First-principles data

aqueous [Mo(C₄H₄O₆)(H₂O)₃]⁺ ion, octahedral, quartet, ligand bound by 1 alcohol OH and 2 carboxyl O, protonated at alcohol O and coordinated alcohol O; ligand, in any protonation state: L-tartrate
functional: B3LYP-D4/C-PCM with no outer waters
harmonic wavenumber of the highest-frequency mode: 3790 cm-1

aqueous [CaBr(H₂O)₆]⁺ ion, capped octahedral, spin multiplicity 1
functional: B3LYP-D4/C-PCM with no outer waters
harmonic wavenumber of the highest-frequency mode: 3853 cm-1

aqueous species Hf(HPO₄)₂(OH)(H₂O)₂⁻, pentagonal bipyramidal, singlet, ligand bound by 4 phosphoryl O, protonated at phosphoryl O ×2; ligand, in any protonation state: phosphate
functional: B3LYP-D4/C-PCM with no outer waters
harmonic wavenumber of the highest-frequency mode: 3841 cm-1

aqueous [Ce(C6H6O7)(H2O)5]²⁺, square antiprismatic, singlet, ligand bound by 1 alcohol O and 2 carboxyl O, protonated at carboxyl O ×2; ligand, in any protonation state: citrate
functional: B3LYP-D4/C-PCM with no outer waters
harmonic wavenumber of the highest-frequency mode: 3821 cm-1

dication [Hf(C₂H₅O₂)(OH)(H₂O)₆]²⁺ in water, dodecahedral, singlet, ligand bound by 1 alcohol O, protonated at alcohol O; ligand, in any protonation state: ethylene glycol
functional: B3LYP-D4/C-PCM with no outer waters
harmonic wavenumber of the highest-frequency mode: 3833 cm-1